DFT results

Task: estimate the r2SCAN+rVV10 result for Fr2NbAtBr5 [I4mm].
Answer: energy of formation -1.45 eV/atom

Task: estimate the r²SCAN result for monoclinic V6C5 [C2/m, No. 12].
Answer: energy of formation -0.66 eV/atom

Q: What does r²SCAN give for ScHfIn [I4mm, No. 107]?
A: The energy of formation is -0.30 eV/atom.

Q: What does r2SCAN+rVV10 give for Cs2MgNp2Se6 [C2/m, No. 12]?
A: The energy of formation is -1.59 eV/atom.

Q: What does r²SCAN give for La2Rh2Sb [Immm, No. 71]?
A: The energy of formation is -0.98 eV/atom.

Q: What does r²SCAN give for La3Pd4Sn4 [Immm]?
A: The energy of formation is -0.84 eV/atom.

Q: What does r²SCAN give for V2MnNi9 [P4/mmm]?
A: The energy of formation is -0.20 eV/atom.

Task: estimate the r²SCAN result for ZrIr6Zn5 [Cmmm, No. 65].
Answer: energy of formation -0.38 eV/atom